Simulation summary

Crystal  Case  Method  Remark  Core-level Ni 2p3/2 binding-energy shift (relative to the substrate's own line) [eV]
clean NiSi(010) (Pnma setting, b the shortest axis)  surface Ni atom (bonded to 4 Si, and to Cl of the adsorbate; 0.2 Å above the adsorbate-free surface's top heavy atom; one of 2 alike) beside reacted WOCl4 (split into Cl3OW (on Ni and Si) and Cl (on Si)), surface concentration Γ = 0.89 nm⁻²  PBEsol ΔSCF on r2SCAN+rVV10 geometries  its lab check passed, but had no case like this; the thin slab distorts; the surface is metastable, as it has a lower form; other products may be lower  -0.87